First-principles data

CaK4Si3O9 (space group Ama2) by HSE06 => calculated least direct gap 6.01 eV, calculated band gap with spin-orbit coupling 5.98 eV
TiNa3Cl7 (space group Cm) by HSE06 => calculated least direct gap 2.65 eV, calculated band gap with spin-orbit coupling 2.64 eV
ScFeBa2O5 (space group Cmc21) by HSE06 => calculated least direct gap 4.31 eV
Sn2NiFeTa2 (space group I-42d) by HSE06 => calculated least direct gap 1.36 eV, calculated band gap with spin-orbit coupling 0.73 eV, calculated least direct gap with spin-orbit coupling 1.33 eV
Ca5AgO6 (space group C2/m) by HSE06 => calculated least direct gap 1.69 eV
CsFeGaF6 (space group Imma) by HSE06 => calculated least direct gap 3.47 eV
Sr2CaI6 (space group C2/m) by HSE06 => calculated least direct gap 4.72 eV, calculated band gap with spin-orbit coupling 4.26 eV, calculated least direct gap with spin-orbit coupling 4.45 eV
CrBeEr3S7 (space group P63) by HSE06 (remark: 4f levels left out) => calculated least direct gap 2.11 eV
Zr2MnK2Te6 (space group C2/m) by HSE06 => calculated least direct gap 0.93 eV, calculated band gap with spin-orbit coupling 0.63 eV
Ba3TeS2 (space group P-3m1) by HSE06 => calculated least direct gap 2.64 eV, calculated band gap with spin-orbit coupling 2.04 eV, calculated least direct gap with spin-orbit coupling 2.53 eV
alpha-Ce2S3 by HSE06 => calculated least direct gap 1.37 eV; vs measured: Ce2S3 (Th3P4 type, I-43d): band gap = 2.24 eV
TiCl3 (space group C2/c) by HSE06 => calculated least direct gap 2.66 eV